Calculated properties

the Ga-on-Ge defect in atomic layer 2 (site 5, next to 3 Ge and 1 Si atoms) of the Si0.5Ge0.5/amorphous Ti0.50(Si,Ge)0.50 junction, wide sample 9 was studied in r²SCAN (VASP, relaxed, force limit: 0.01), where its bulk-to-site segregation energy equals -0.426 eV, its electron Schottky barrier shift Δφ_Bn equals 0.107 eV and its ΔV (doped − undoped) equals -0.839 Å^3. Within PET-MAD (a learned potential, unrelaxed), P_Si at the a-Co0.50Si0.50/Si contact (plane 3, site 1, 4 Si neighbours, sample 2) is found to have a bulk-to-site segregation energy of -0.339 eV. Si-site Sn at the junction of amorphous Ti0.50Si0.50 with Si (sample no. 23, layer 2, site no. 3, local environment: 2 Ti, 3 Si) was studied in r²SCAN (VASP, relaxed), where its bulk-to-site segregation energy equals -0.212 eV, its electron Schottky barrier shift Δφ_Bn equals -0.0737 eV and its ΔV (doped − undoped) equals 8.09 Å^3. B substituting for Si in atomic plane 2 of the interface between amorphous Ti0.50(Si,Ge)0.50 and Si0.5Ge0.5 (site 2, coordinated by 2 Ge and 2 Si, sample 12) was studied in PET-MAD (a learned potential, unrelaxed), where its bulk-to-site segregation energy equals 0.289 eV. Within r²SCAN (our DFT code, unrelaxed), B_Si at the a-Ti0.50Si0.50/Si contact (plane 3, site 1, 4 Si neighbours, sample 11) is found to have a bulk-to-site segregation energy of -0.707 eV and an electron Schottky barrier shift Δφ_Bn of 0.263 eV. S_Si on the film side of the a-Ti0.50(Si,Ge)0.50/Si0.5Ge0.5 contact (wide sample 3, site 7, neighbors: 7 Ti + 2 Ge + 1 Si) was studied in r²SCAN (VASP, relaxed), where its bulk-to-site segregation energy equals -2.90 eV, its electron Schottky barrier shift Δφ_Bn equals -0.00989 eV and its ΔV (doped − undoped) equals 2.60 Å^3. Within r²SCAN (VASP, relaxed), Ga for Si in the film (site 7, with 7 Ti and 1 Si as neighbours) at a contact of amorphous Ti0.50Si0.50 on Si, sample 15 is found to have a bulk-to-site segregation energy of -0.776 eV, an electron Schottky barrier shift Δφ_Bn of 0.00451 eV and a ΔV (doped − undoped) of 1.65 Å^3. In_Si at the a-Ti0.50Si0.50/Si contact (plane 3, site 2, 4 Si neighbours, sample 1) was studied in HSE06 + spin-orbit coupling, where its bulk-to-site segregation energy equals -0.556 eV and its electron Schottky barrier shift Δφ_Bn equals 0.410 eV. As substituting for Si in atomic plane 2 of the interface between amorphous Ti0.50(Si,Ge)0.50 and Si0.5Ge0.5 (site 2, coordinated by 2 Ge and 2 Si, sample 12) was studied in HSE06 + spin-orbit coupling, where its bulk-to-site segregation energy equals -0.821 eV and its electron Schottky barrier shift Δφ_Bn equals -0.661 eV. P for Ge in plane 5 (site 3, with 3 Ge and 1 Si as neighbours) at a contact of amorphous Ti0.50(Si,Ge)0.50 on Si0.5Ge0.5, sample 9 was studied in PET-MAD (a learned potential, unrelaxed), where its bulk-to-site segregation energy equals 0.0427 eV. Within PET-MAD (a learned potential, unrelaxed), Se substituting for Si in the film (site 6, 7 Ti and 2 Si neighbors) of the amorphous Ti0.50Si0.50/Si contact (wide sample 3) is found to have a bulk-to-site segregation energy of -0.865 eV. Si-site As at the junction of amorphous Ti0.62Si0.38 with Si (sample no. 2, layer 1, site no. 3, local environment: 4 Ti, 3 Si) was studied in HSE06 + spin-orbit coupling, where its bulk-to-site segregation energy equals -0.887 eV and its electron Schottky barrier shift Δφ_Bn equals -0.101 eV.